First-principles data

La$_6$In$_2$GaGe (space group #22) was studied in r2SCAN (remark: doubtful: the cell and its end members may not have kept one structure), where its mixing enthalpy with respect to Fmmm La$_3$InGa and Fmmm La$_3$InGe equals -2.765 meV per atom.